Simulation summary

Within r2SCAN+rVV10+SOC, Mg2 Pb2 S5 Sn1 (space group R3m) (-2.4% uniaxial strain along [0001]) is found to have an energy relative to the unstrained structure of 3.187 meV per atom and an applied uniaxial stress (σ > 0 for tension) of -1.857 GPa.
Al2 Nb1 Pt1 (space group P4/mmm) (+1.5% uniaxial strain along [001]) was studied in r²SCAN (remark: doubtful), where its energy relative to the unstrained structure equals 0.276 meV per atom.
Ge3 Si6 Sn1 (space group Imm2) (+3% biaxial strain in the (100) plane, other dimensions held) was studied in GFN1-xTB (tight binding), where its energy relative to the unstrained structure equals 21.63 meV per atom and its mean in-plane stress (negative in compression) equals 4.456 GPa.
Within GGA-PBEsol, titanium orthosilicate (space group Cmmm) (+3% shear strain between [010] and [001]) is found to have an energy relative to the unstrained structure of 3.150 meV per atom and a shear stress σs of 3.679 GPa.